Si36N22C28H54 model of a-SiCN:H at 39 at% H, reaction Si-C + HF → Si-F + H-C of one molecule with one Si-C bond, lowest value found among bonds of this type; r2SCAN on r2SCAN+rVV10 geometries (remark: the same calculation in r2SCAN+rVV10 missed its lab check on reaction energies; the glass is a bond-switching model); net reaction energy E_rxn (reference: molecule in vacuum and empty glass matrix, negative values favorable): -2.54 eV
Al(CH3)3Br* → Al(CH3)2Br* + CH3* on Al-terminated Al3Ti(110); r2SCAN+rVV10//rev-vdW-DF2 (remark: this method puts whole depositions too far uphill; an adsorbate has partly split); ΔE of reaction with adsorbates at infinite separation: -0.34 eV
Al(CH3O)I_ads → Al(CH3O)_ads + I_ads on aluminum-terminated Al3Ta(110); r2SCAN+rVV10//rev-vdW-DF2 (remark: this method puts whole depositions too far uphill); ΔE of reaction with adsorbates at infinite separation: 0.77 eV
reaction Al(acac)* → Al* + acac* on Al/Co-terminated CoAl(110), acac: acetylacetonate; rev-vdW-DF2 (remark: this method puts whole depositions too far uphill); ΔE of reaction with adsorbates at infinite separation: 0.86 eV
CH3C(CH2)NC* → CH3C(CH2)N* + C* on Ni/Si-terminated NiSi(111); r2SCAN+rVV10//rev-vdW-DF2 (remark: not checked against measurements; the surface itself rearranges); ΔE of reaction with adsorbates at infinite separation: -0.42 eV
otherwise H-capped (2×2) InN(0001) bearing adatoms of nitrogen, reaction NH2* + H* → NH3(g) (recombinative desorption) at an adatom and the nearest rest atom (N-H and In-NH2), lateral cell area of 1.30 nm²; HSE06-D3(BJ)//r2SCAN+rVV10 (remark: not checked against measurements; a structure isn't fully relaxed); ΔE_rxn (separated products): 2.86 eV; E_des of the gaseous product: 1.18 eV
reaction Al(CH3CH(CH2)CH3)2(CH3CH(CH3)O)* → Al(CH3CH(CH2)CH3)2* + CH3CH(CH3)O* on Al-terminated γ-TiAl(110); RPBE//rev-vdW-DF2 (remark: this method puts whole depositions too far uphill); ΔE of reaction with adsorbates at infinite separation: 0.03 eV
clean Ru(0001), reaction Ru(EtCp)2 → C14H17Ru* + H* (by C-H scission; Ru(EtCp)2 = bis(ethylcyclopentadienyl)ruthenium) at a full inhibitor layer of HCOOH (bound by HCOOH → CHO2* + ½ H2; 7.6 per nm²), less one molecule per cell,, slab cell with a surface area of 1.57 nm²; r2SCAN+rVV10 (remark: not checked against measurements); adsorbed-product state energy with respect to the isolated reactants: 0.45 eV